{"formula": "Al2ScCu3O6", "sg": "C2/m, No. 12", "xc": "hybrid DFT (HSE06)", "remark": "doubtful: it includes the strain energy of another functional's geometry", "energy of mixing from CuAlO2 and CuScO2 in the R-3m structure [meV/atom]": 35.74}